crystal  case  method  remark  ⟨ECoN⟩ of Ca  average bond length d_avg at the Ca site [Å]  mean Ca Bader charge [e]  distance from the O vacancy to the nearest Ca atom [Å]  average change in host bond vectors far from the dopant sites [Å]
a free-standing (001) film of 6 cation layers cut from monoclinic (P21/c) Hf0.5Zr0.5O2  Hf and Zr in alternate planes, 2×1 cell, bare, doped with 1 Ca for Hf and 1 O vacancy per 53 Å² cell, dopants in the second cation layer at the face with the lower vacuum level before doping  r2SCAN+rVV10  not checked against measurements  5.0  2.288  1.59  2.26  0.04